DFT results

HSE12s run on Sb2S2Te, nanosheet, two layers, parallel, S over Te finished: EA = 4.78 eV
LDA run on Ag2BrI, nanosheet, two layers, turned 180°, I over a hollow (remark: doubtful) finished: EA = 5.16 eV
r2SCAN+rVV10 run on CrSCl, nanosheet, two layers, turned 180°, Cl over Cr (remark: doubtful) finished: EA = 5.68 eV
HSE03 run on NbS2H, nanosheet finished: EA = 4.03 eV